adamite-type zinc hydroxide phosphate by r2SCAN → Bader volume averaged over Zn sites 9.4 Å³, Bader volume averaged over H sites 2.8 Å³, Bader volume averaged over P sites 2.8 Å³, Bader volume averaged over O sites 14.3 Å³
WMo5 (space group Cmmm) by r2SCAN → DOS at E_F with SOC 0.52 per eV per atom